Sc5CSe4 (I4/m), neutral Sc monovacancy (6-fold site), 30 atoms per supercell, pure elements as reference | r2SCAN+rVV10 | ΔE_f 2.02 eV
ScCu4ZnAl2 (P4/mmm), Sn atom occupying an Al lattice site (8-fold site), 1 in every 8 substituted | r2SCAN | unit-cell parameter a 4.191 angstrom | cell parameter along the c axis 6.410 angstrom | mean dopant-site bond length (CN = 8) 2.656 angstrom | relative change in volume per atom 1.796 %
ZrTi2N (Cmmm), neutral Zr monovacancy, cell size N_atoms = 36 | r2SCAN | electronic density of states near the Fermi level (within about 0.4 eV) 0.643 states/eV per atom
A15 Nb3Si (Pm-3n), Pd substituting for Si, 1 in 8 | HSE06 | substitutional energy 0.87 eV
MgAg2SiS4 (I-42m), neutral antisite Mg on the Si sublattice, 32 atoms per supercell, pure elements as reference | HSE06 (remark: doubtful: it includes the strain energy of another functional's geometry) | ΔE_f 1.67 eV
Cs4Cu2SbBi (Amm2), neutral Sb monovacancy, cell size N_atoms = 32 | r2SCAN | average displacement of first-nearest-neighbor atoms away from the defect site -0.288 angstrom | maximum change in position of a host atom 0.533 angstrom
NbIr3 (Pm-3m), Cr atom occupying an Ir lattice site, 1 in every 24 substituted | HSEsol | electronic density of states near the Fermi level (within about 0.4 eV) 0.250 states/eV per atom | spin polarization near the Fermi level -2.47 % | net μ_spin per cell 2.996 μ_B | largest atomic spin magnetic moment 3.095 μ_B
V8Mo (I4/mmm), (100) surface, 13.4 Å film | LDA | electronic density of states near the Fermi level (within about 0.2 eV) 1.296 states/eV per atom
Rb2ZrCl4Br2 (I4/m) | mTASK (remark: doubtful) | hole conductivity effective mass (directional harmonic mean) 2.813 m₀
(110) Zr4CN3 surface (P4/mmm), film 11.5 angstroms in thickness | r2SCAN+D3(BJ) | surface energy per unit area 1.99 J m-2
L12 PtNi3 | r2SCAN | electronic density of states near the Fermi level (within about 0.4 eV) 1.132 states/eV per atom | spin polarization near the Fermi level -72.69 % | largest atomic spin magnetic moment 0.900 μ_B
Ba2PdCu3Sb4 (P-4m2), neutral Cu monovacancy (4-fold site), cell size N_atoms = 30 | HSE06 | electronic density of states near the Fermi level (within about 0.4 eV) 0.343 states/eV per atom
Co5Al (P-62m) | TM | magnetic moment per atom 1.23 μB per atom
La6As2SbBi3 (C2/m) | PBEsol | volume per atom 32.6 Å3/atom
ordered In0.25Ga0.75Se0.75S0.25 (Pm), freestanding sheet, 2-layer slab | PBEsol+D3(BJ) | calculated electronic band gap 1.38 eV
Ru2GeSi (Fm-3m), (110) surface, 6.3 Å film | PBEsol | work function 4.88 eV
(010) Ag3SeF2 surface (Immm), film 5.2 angstroms in thickness | r2SCAN+SOC | electronic density of states near the Fermi level (within about 0.2 eV) 0.244 states/eV per atom
(010) Ni5Ge surface (Cmmm), film 5.2 angstroms in thickness | PBEsol | surface energy per unit area 2.69 J m-2
AgBi2O3F (P2_1/m) | r2SCAN | volume per atom 16.5 Å3/atom
LaAgPb (P6_3mc) | PBEsol | electronic density of states near the Fermi level (within about 0.2 eV) 0.194 states/eV per atom
LaYSi2 (Amm2) | PBEsol | electronic density of states near the Fermi level (within about 0.4 eV) 0.647 states/eV per atom | G_Hill 54.25 GPa | E_Hill 132.8 GPa | max. Γ phonon freq. (computed cell) 350.1 1/cm | alloy formation enthalpy from the Cmcm parent compounds LaSi and YSi 36.79 meV/atom | Poisson's ratio ν_H in the Hill approximation 0.224
In2GaAs2Sb (P-3m1) | v2-sregTM | electronic density of states near the Fermi level (within about 0.2 eV) 0.446 states/eV per atom
Fe4Pt4Ni (I4/mmm) | PBEsol (remark: without LO-TO splitting) | highest Γ-point phonon frequency 237 1/cm
PdAl3 (Pnma), Ge atom occupying an Al lattice site (9-fold site), 1 in every 24 substituted | r2SCAN+SOC | electronic density of states near the Fermi level (within about 0.4 eV) 0.244 states/eV per atom
ordered Mg0.5Cd0.25Zn0.25O (P4/mmm), neutral Mg monovacancy (site 2 of 2), cell size N_atoms = 32 | HSE06 (remark: doubtful) | net μ_spin per cell 0.500 μ_B | largest atomic spin magnetic moment 0.076 μ_B
MgScTaO5 (Amm2), S substituting for O (site 2 of 6), 1 in 30 | rMS-RPBEl (remark: doubtful: it includes the strain energy of another functional's geometry) | substitutional energy 4.30 eV
Ca3Bi3As2PS3 (Cm) | HSE06 | calculated electronic band gap 1.47 eV
TaNbMoP3 (Amm2), neutral antisite Mo on the Ta sublattice, cell size N_atoms = 30 | PBEsol | electronic density of states near the Fermi level (within about 0.4 eV) 0.345 states/eV per atom
strontium orthogermanate (I4/mmm), neutral H interstitial defect, 35 atoms per supercell, pure elements as reference | HSE06 (remark: doubtful: it includes the strain energy of another functional's geometry) | ΔE_f 2.70 eV
AgPd5Cd2 (I4/mmm) | r2SCAN | volume per atom 16.3 Å3/atom
Ti3Sn (Pm-3m), Au atom occupying a Sn lattice site, 1 in every 8 substituted | r2SCAN+D3(BJ) (remark: doubtful: it includes the strain energy of another functional's geometry) | substitutional energy 0.07 eV
(110) TaW2Mo surface (P4mm), film 9.0 angstroms in thickness | PBEsol | surface energy per unit area 3.31 J m-2